First-principles data

Compound & Space group & Case & Functional & Surface energy [J/m2] \\
\hline
rock-salt SnTe & Fm-3m & (001) surface plane, 9.4 Å thin film & PET-OMat-S (machine-learned potential) & 0.2 \\